DFT results

Co-Pt-Rh-Al compound CoPtRh3Al3 (P4mm)
functional: DFT (r2SCAN)
Hill shear modulus: 109.3 GPa
VRH-averaged elastic modulus E: 280.8 GPa
elastic stiffness constant C11: 354.8 GPa
elastic stiffness constant C12: 129.3 GPa
elastic stiffness constant C13: 165.7 GPa
elastic stiffness constant C33: 326.7 GPa

K2CdZnF6 (potassium cadmium zinc fluoride) (Fm-3m)
functional: optB88-vdW
remark: doubtful: the differences between the cells may be largely numerical noise or rounding
Hill shear modulus: 26.52 GPa
VRH-averaged elastic modulus E: 70.26 GPa
elastic stiffness constant C11: 126.8 GPa
elastic stiffness constant C12: 36.84 GPa
elastic stiffness constant C44: 18.35 GPa

L10 VIr
functional: MACE-MPA-0 (machine-learned potential)
Hill shear modulus: 116.9 GPa
VRH-averaged elastic modulus E: 305.2 GPa
elastic stiffness constant C11: 475.6 GPa
elastic stiffness constant C12: 110.9 GPa
elastic stiffness constant C13: 193.1 GPa
elastic stiffness constant C33: 412.9 GPa

Mg2YBiO6 (magnesium yttrium bismuth oxide) (R3)
functional: SevenNet-l3i5 (machine-learned potential)
Hill shear modulus: 62.92 GPa
VRH-averaged elastic modulus E: 160.9 GPa
elastic stiffness constant C11: 217.3 GPa
elastic stiffness constant C12: 95.88 GPa
elastic stiffness constant C13: 73.73 GPa
elastic stiffness constant C33: 180.1 GPa

Mo-Pt compound MoPt3 (R-3m)
functional: MACE-MPA-0 (machine-learned potential)
Hill shear modulus: 78.89 GPa
VRH-averaged elastic modulus E: 214.8 GPa
elastic stiffness constant C11: 370.2 GPa
elastic stiffness constant C12: 220.9 GPa
elastic stiffness constant C13: 168.4 GPa
elastic stiffness constant C33: 471.0 GPa

CeLuK2F8 (cerium lutetium potassium fluoride) (P4/mmm)
functional: SevenNet-0 (machine-learned potential)
Hill shear modulus: 25.72 GPa
VRH-averaged elastic modulus E: 66.27 GPa
elastic stiffness constant C11: 109.9 GPa
elastic stiffness constant C12: 41.38 GPa
elastic stiffness constant C13: 25.23 GPa
elastic stiffness constant C33: 77.49 GPa

W5Mo7 (P2/m)
functional: PET-OMat-S (machine-learned potential)
Hill shear modulus: 126.9 GPa
VRH-averaged elastic modulus E: 328.6 GPa
νH: 0.295
polycrystalline longitudinal elastic wave velocity vl: 5.624 km/s
speed of sound (shear waves, polycrystal): 3.032 km/s
Debye characteristic temperature from elastic data: 400.3 K

Fe-Co-Sn compound FeCo2Sn (P4/mmm)
functional: SevenNet-0 (machine-learned potential)
remark: doubtful: it relaxed to a cell whose proportions differ from the given one's by over 8%
Hill shear modulus: 57.52 GPa
VRH-averaged elastic modulus E: 155.1 GPa
elastic stiffness constant C11: 232.4 GPa
elastic stiffness constant C12: 118.1 GPa
elastic stiffness constant C13: 153.5 GPa
elastic stiffness constant C33: 226.2 GPa

AlSe (P63mc), on the lattice of GaSe
functional: rVV10
Hill shear modulus: 19.05 GPa
VRH-averaged elastic modulus E: 48.18 GPa
elastic stiffness constant C11: 85.64 GPa
elastic stiffness constant C12: 24.38 GPa
elastic stiffness constant C13: 14.19 GPa

Nb-Ni compound NbNi3 (R-3m)
functional: SevenNet-0 (machine-learned potential)
Hill shear modulus: 49.13 GPa
VRH-averaged elastic modulus E: 137.9 GPa
E − E(P21/m): -8.58 meV per atom
νH: 0.403
polycrystalline longitudinal elastic wave velocity vl: 5.791 km/s
speed of sound (shear waves, polycrystal): 2.331 km/s

HgCd3Se2Te2 (P3m1)
functional: PET-MAD-S 1.6+D3(BJ) (machine-learned potential)
Hill shear modulus: 13.70 GPa
VRH-averaged elastic modulus E: 37.26 GPa
elastic stiffness constant C11: 63.54 GPa
elastic stiffness constant C12: 36.81 GPa
elastic stiffness constant C13: 31.10 GPa
elastic stiffness constant C33: 73.94 GPa

Ta-Fe-Ni compound TaFeNi2 (Amm2)
functional: EAM (force field)
Hill shear modulus: 72.92 GPa
VRH-averaged elastic modulus E: 195.9 GPa
νH: 0.343
polycrystalline longitudinal elastic wave velocity vl: 4.989 km/s
speed of sound (shear waves, polycrystal): 2.440 km/s
Debye characteristic temperature from elastic data: 356.4 K